Calculated properties

crystal & case & method & remark & ⁶⁷Zn NMR quadrupolar coupling parameter C_Q [MHz] \\
\hline
a-InGaZnO$_4$ model prepared by cooling at 3 K/ps & Zn atom (bonded to 4 O; 3.40 Å from the defect) at interstitial H (charge -1; as H on metal; nearest metals Zn at 1.7 Å, Ga at 1.8 Å, Ga at 3.0 Å, Zn at 3.3 Å and Ga at 3.3 Å) & LAK on r2SCAN geometries & such values missed their lab check; a learned potential made the glass; usually not the lowest form at this charge; includes a lasting rearrangement of the glass & 34.5 \\